Calculated properties

- Hf4Ti2Al3C3 (C2/c), neutral Al vacancy (site 2 of 2), 24-atom supercell: r²SCAN avg. 1NN radial relaxation around the defect (+ outward, − inward) 0.004 Å, maximum host-atom displacement Δr_max 0.219 Å
- CrAl8 (I4/mmm), neutral antisite Cr on the Al sublattice (next to 11 Al and 1 Cr), 27-atom supercell: r²SCAN avg. 1NN radial relaxation around the defect (+ outward, − inward) -0.038 Å, maximum host-atom displacement Δr_max 0.098 Å
- Ga2AlN3 (P-4m2), neutral Ga vacancy (site 2 of 3), 48-atom cell: r²SCAN avg. 1NN radial relaxation around the defect (+ outward, − inward) 0.289 Å, maximum host-atom displacement Δr_max 0.293 Å
- Tl2HgSiTe4 (I-42m), neutral Hg vacancy, 32-atom supercell: r²SCAN avg. 1NN radial relaxation around the defect (+ outward, − inward) -0.003 Å, maximum host-atom displacement Δr_max 0.237 Å
- LiMnPO5 (P-1), neutral antisite Mn on the Li sublattice, 32-atom supercell: HSE06 avg. 1NN radial relaxation around the defect (+ outward, − inward) 0.016 Å, maximum host-atom displacement Δr_max 0.209 Å
- In5Al3PSb7 (Pm), neutral In vacancy (site 4 of 5), 32-atom supercell: r²SCAN avg. 1NN radial relaxation around the defect (+ outward, − inward) -0.170 Å, maximum host-atom displacement Δr_max 0.500 Å
- In3AlSb4 (Pm), neutral In-on-Al antisite, 32-atom cell: r²SCAN avg. 1NN radial relaxation around the defect (+ outward, − inward) 0.128 Å, maximum host-atom displacement Δr_max 0.130 Å
- PtCu8 (I4/mmm), neutral Cu vacancy (next to 11 Cu and 1 Pt), 27-atom supercell: r²SCAN avg. 1NN radial relaxation around the defect (+ outward, − inward) -0.020 Å, maximum host-atom displacement Δr_max 0.051 Å
- TiNbMo2Al12 (I4/mmm), neutral Al vacancy (next to 8 Al and 4 Mo), 32-atom supercell: r²SCAN avg. 1NN radial relaxation around the defect (+ outward, − inward) -0.032 Å, maximum host-atom displacement Δr_max 0.088 Å
- CaZn3F8 (Cm), neutral F vacancy (site 4 of 8), 36-atom cell: r²SCAN avg. 1NN radial relaxation around the defect (+ outward, − inward) 0.028 Å, maximum host-atom displacement Δr_max 0.303 Å
- TiIrCo2 (P4/mmm), neutral antisite Co on the Ir sublattice, 32-atom supercell: r²SCAN avg. 1NN radial relaxation around the defect (+ outward, − inward) -0.034 Å, maximum host-atom displacement Δr_max 0.056 Å
- CrAu12Ag3 (P4/mmm), neutral Ag vacancy (site 2 of 2), 32-atom cell: PBEsol avg. 1NN radial relaxation around the defect (+ outward, − inward) -0.047 Å, maximum host-atom displacement Δr_max 0.074 Å
- Chevrel-phase YMo6S8 (R-3), neutral S vacancy (next to 3 Mo and 1 Y), 30-atom supercell: r²SCAN avg. 1NN radial relaxation around the defect (+ outward, − inward) 0.018 Å, maximum host-atom displacement Δr_max 0.074 Å
- Ta4NbV3C4 (P3m1), neutral Ta vacancy (site 3 of 4), 48-atom supercell: r²SCAN avg. 1NN radial relaxation around the defect (+ outward, − inward) 0.049 Å, maximum host-atom displacement Δr_max 0.092 Å
- PtNi3Si2 (P4mm), neutral Ni vacancy (13-fold site), 24-atom supercell: r²SCAN avg. 1NN radial relaxation around the defect (+ outward, − inward) -0.005 Å, maximum host-atom displacement Δr_max 0.074 Å
- La2Ag2Sn3 (P2_1/m), neutral Sn vacancy (6-fold site), 28-atom supercell: r²SCAN avg. 1NN radial relaxation around the defect (+ outward, − inward) -0.250 Å, maximum host-atom displacement Δr_max 0.322 Å